Computed values

GaSc2AuAg2O6 (space group P-3m1, trigonal)
functional: r2SCAN meta-GGA
calculated band gap: 0.46 eV

Os2WHf3N (331) surface (space group Fd-3m, cubic)
functional: r2SCAN meta-GGA
surface energy: 2.95 J/m2

Sn3HfMg2I14 (100) surface (space group P1, triclinic)
functional: r2SCAN meta-GGA
surface energy: 0.12 J/m2

Sr3SbBr3 (space group I4_132, cubic)
functional: r²SCAN+rVV10
volume: 37.5 Å^3/atom